Computed values

crystal	system	theory	remark	site-averaged barium effective coordination number	⟨d$_{bond}$⟩ of Ba [angstrom]	⟨q$_{Bader}$⟩ of Ba [e]	nearest oxygen vacancy–barium distance [angstrom]	change in bond vectors far from the dopant atoms (mean) [angstrom]
free-standing (001) slab of monoclinic (P21/c) ZrO$_2$ with 6 cation layers	bare 2×1 supercell of 54 Å² with 1 Ba substituting for Zr and 1 O vacancy, dopants in cation layer 2 from the surface	r²SCAN+rVV10	not checked against measurements; includes a lasting rearrangement of the host	7.2	2.633	1.59	1.82	0.03